YScN2 in P4/mmm
functional: PBE
a: 3.349 Å
lattice parameter c: 4.722 Å
mass per unit volume: 5.076 g/cm^3
⟨d_NN⟩: 2.361 Å
minimum interatomic distance: 2.361 Å

Sc5AlN6 in P2/m, no. 10, Ti_Sc defect (site 2 of 3), 1 of 10 replaced
functional: PBEsol
a: 5.378 Å
b-axis lattice constant: 3.101 Å
lattice parameter c: 7.598 Å
mean distance between the dopant and its 6 nearest neighbours: 2.157 Å
atomic volume change ΔΩ/Ω_0: -1.761 %